Simulation summary

r2SCAN meta-GGA gives the ordered Ge0.5Si0.5O2(001) surface (P2/c) (4.7-Å-thick slab) a surface formation energy of 0.90 J/m2.
r2SCAN+rVV10 gives Ca3NP (Pm-3m) a me* of 0.31 m_e.
r2SCAN+D3(BJ) predicts that In4TeSe2S (Cm) has a me* of 0.14 m_e.
MACE-MPA-0+D3(BJ) (machine-learned potential) gives BiCuSeO (P4/nmm) a V/N of 17.1 Å³ per atom.
DFT (PBE) predicts that the PdNiBi2(11-20) surface (P-3m1) (6.4-Å-thick slab) has a density of states N(E) averaged over approximately EF ± 0.2 eV of 0.879 states/eV per atom.
DFT (PBEsol) predicts that MnNiAs2O6 (R3m) has a formation energy from the elements of -1.20 eV per atom.
PET-OMAD-S (machine-learned potential) gives RuNiSi4 (P4/mmm) a V/N of 13.8 Å³ per atom.
PET-OMat-S (machine-learned potential) gives PdNiSi2 (Pmn21) a V/N of 13.6 Å³ per atom.
MACE-MPA-0 (machine-learned potential) gives NiPt3Pd2Au2 (Fmm2) a V/N of 15.7 Å³ per atom.
DFT-LDA predicts that the AlBN2(11-20) surface (P3m1) (10.0-Å-thick slab) has a CBM depth below vacuum of 2.66 eV.
r2SCAN meta-GGA gives the (010) surface of Ag2O3 (silver(III) oxide) (Fdd2) (12.9-Å-thick slab) a calculated E_gap of 0.37 eV.
DFT (PBEsol) gives the Y2GaAlN4(010) surface (Cm) (7.0-Å-thick slab) an avg. NN distance rNN of 1.950 Å, a z_max − z_min of the slab's atomic positions of 5.655 Å and a shortest interatomic distance d_min of 1.813 Å.